Q: What does r²SCAN ΔSCF on r²SCAN+rVV10 geometries give for a surface N atom (bonded to 2 Si, and to W of the adsorbate; level with the adsorbate-free surface's top heavy atom; one of 2 alike) beside reacted WF6 (split into F4W (on N) and 2 × F (on Si)) on β-Si3N4 (10-10) surface without adsorbates (surface concentration Γ = 0.76 nm⁻²) (remark: its lab check passed, but had no case like this; other products may be lower; less sure, as electrons probably drifted into a level that the hole pulls down)?
A: The N 1s core ionization energy (relative to the vacuum level of the surface with no adsorbate, calibrated using one experimental peak) is 403.01 eV, the binding energy offset of the nitrogen 1s photoemission peak from the substrate's own peak is -0.50 eV and the N 1s core-level shift from the substrate line (final-state part only) is -0.28 eV.